DFT results

Au3In, (100)-oriented slab, thickness of about 7 Å, with substitution of the outermost Au by Cd by DFT-PBEsol -> work function φ 4.17 eV
MnFeB8 (P2/m), (110) surface, 10.0 Å film by DFT-PBE (remark: doubtful) -> work function φ 4.96 eV